| Compound | Symmetry | Method | DOS at E$_{F}$ [per eV per atom] |
|---|---|---|---|
| ZnRh$_{2}$V | No. 123 | r2SCAN | 0.53 |
| ZnAuBa$_{2}$Ge$_{2}$ | No. 187 | r2SCAN | 0.53 |
| SnGa$_{2}$Mg | No. 123 | r2SCAN | 0.38 |
| AlZn$_{2}$Sr$_{2}$ | No. 71 | r2SCAN | 0.59 |
| Ir$_{2}$Sc$_{2}$O$_{7}$ | No. 227 | r2SCAN | 0.23 |
| SnCo$_{3}$Zr$_{2}$ | No. 194 | r2SCAN | 0.51 |
| TiZrCSb | No. 164 | r2SCAN | 0.65 |
| CuRh$_{2}$Mg$_{3}$ | No. 65 | r2SCAN | 0.19 |